r²SCAN run on Ti3WGa2 (P4/mmm) finished: real permittivity ε′ at 633 nm = 8.1, imaginary permittivity ε″ at 633 nm = 27
r²SCAN run on Ca2Cu3GaGe4 (P-4m2) finished: real permittivity ε′ at 633 nm = 5.5, imaginary permittivity ε″ at 633 nm = 16
r²SCAN run on LiLa2Ir4Ge3 (P-4m2) finished: real permittivity ε′ at 633 nm = 9.7, imaginary permittivity ε″ at 633 nm = 19
r²SCAN run on RhIrPt (P4/nmm) finished: real permittivity ε′ at 633 nm = -30, imaginary permittivity ε″ at 633 nm = 30
r²SCAN run on LaY3Ag4 (P4/mmm) finished: real permittivity ε′ at 633 nm = -4.4, imaginary permittivity ε″ at 633 nm = 7.4
r²SCAN run on Mg3Zn2Ga9 (Immm) finished: real permittivity ε′ at 633 nm = -23, imaginary permittivity ε″ at 633 nm = 41
r²SCAN+rVV10 run on Rb3Ag2PbCl9 (P-3m1) finished: real permittivity ε′ at 633 nm = -0.09, imaginary permittivity ε″ at 633 nm = 1.4
r²SCAN run on Th2Zn17-type Sm2Zn17 finished: real permittivity ε′ at 633 nm = 1.8, imaginary permittivity ε″ at 633 nm = 29